DFT results

[r2SCAN+rVV10] tetragonal Ti2In5 (space group P4/mbm, #127), substitutional tantalum on the titanium site (Ta_Ti), on 1 of 8 sublattice sites: average DOS within approximately ±0.4 eV of the Fermi level = 0.568 states/eV per atom
[TASK] tetragonal RhPtNi2(100) surface (space group I-4m2, #119), film thickness 5.5 Å: net magnetic moment μ = 0.86 μB per atom
[WC] Cu3SbS4 (space group P-43m), As substituting for S, 25% As: average DOS within approximately ±0.4 eV of the Fermi level = 0.432 states/eV per atom
[r2SCAN+D3(BJ)-ATM+SOC] hexagonal Zr2PdAl3 (space group P63/mmc, #194), substitutional lithium on the palladium site (Li_Pd), on 1 of 6 sublattice sites: energy of substitution = 1.93 eV